Computed values

DFT-PBEsol gives GaN (F-43m) (in tension along [110], other stresses relaxed) a true stress at 15% elongation of 27.8 GPa, a true stress at 17.5% elongation of 29.9 GPa, a true stress at 20% elongation of 31.4 GPa, a true stress at 22.5% elongation of 32.3 GPa, a true stress at 25% elongation of 32.6 GPa and a true stress at 27.5% elongation of 32.4 GPa.

DFT-PBEsol gives Co (cobalt) (#194) (under [21̄1̄3] uniaxial tensile stress) a true stress at 1% elongation of 3.19 GPa, a true stress at 2.5% elongation of 7.50 GPa, a true stress at 5% elongation of 13.6 GPa and a true stress at 7.5% elongation of 17.7 GPa.

DFT-PBEsol gives TiAl (titanium aluminide) (#123) (CuAu-type (L1₀), [100] tension under uniaxial stress) a true stress at 1% elongation of 1.15 GPa, a true stress at 2.5% elongation of 3.03 GPa, a true stress at 5% elongation of 6.18 GPa, a true stress at 7.5% elongation of 9.30 GPa, a true stress at 10% elongation of 12.2 GPa and a true stress at 12.5% elongation of 14.8 GPa.

RPBE gives an ordered alloy with Mg on 1 of 16 Ru sites in Ru (P63/mmc) (neutral Ru15Mg cell of symmetry P-6m2, in tension along [0001], other stresses relaxed) a true stress at 1% elongation of 4.14 GPa, a true stress at 2.5% elongation of 9.81 GPa, a true stress at 5% elongation of 17.8 GPa, a true stress at 7.5% elongation of 23.3 GPa, a true stress at 10% elongation of 26.4 GPa and a true stress at 12.5% elongation of 27.6 GPa.

DFT-PBEsol predicts that WC (P-6m2) (WC-type structure, under a constant hydrostatic pressure of 8 GPa, in tension along [0001], other stresses relaxed, stress and strain counted from the hydrostatic state) (remark: past the first instability in r2SCAN) has a true stress at 30% elongation of 116.7 GPa, a true stress at 32.5% elongation of 115.6 GPa and a true stress at 35% elongation of 113.5 GPa.

DFT-r2SCAN gives Ni3Si (Pm-3m) (L12 structure, in tension along [110], other stresses relaxed) (remark: past the first instability in r2SCAN) a true stress at 5% elongation of 11.8 GPa, a true stress at 7.5% elongation of 14.7 GPa, a true stress at 8.1% elongation of 15.2 GPa, a true stress at 8.8% elongation of 15.4 GPa, a true stress at 9.3% elongation of 15.5 GPa and a true stress at 10% elongation of 15.4 GPa.

DFT-r2SCAN gives TaSi₂ (tantalum disilicide) (#180) (C40 phase, under uniaxial tensile stress along [101̄0]) a true stress at 1% elongation of 3.41 GPa, a true stress at 2.5% elongation of 8.00 GPa, a true stress at 5% elongation of 14.3 GPa, a true stress at 7.5% elongation of 19.1 GPa, a true stress at 10% elongation of 22.5 GPa and a true stress at 12.5% elongation of 24.7 GPa.

DFT-PBEsol gives VN (Fm-3m) (in tension along [110], other stresses relaxed) (remark: in r2SCAN the structure is unstable, or nearly so, even before it's strained) a true stress at 15% elongation of 34.7 GPa, a true stress at 17.5% elongation of 40.4 GPa, a true stress at 20% elongation of 45.5 GPa, a true stress at 22.5% elongation of 49.5 GPa, a true stress at 25% elongation of 52.9 GPa and a true stress at 27.5% elongation of 55.2 GPa.

RPBE gives PtAl₂ (platinum dialuminide) (#225) (CaF2-type, uniaxial tensile stress along [111] superimposed on a fixed hydrostatic pressure of 8 GPa, other stresses relaxed, stress and strain measured from the pressurized state) (remark: past the first instability in r2SCAN) a true stress at 25% elongation of 18.4 GPa, a true stress at 27.5% elongation of 19.6 GPa, a true stress at 30% elongation of 20.4 GPa, a true stress at 32.5% elongation of 21.1 GPa, a true stress at 33.8% elongation of 21.0 GPa and a true stress at 35% elongation of 19.9 GPa.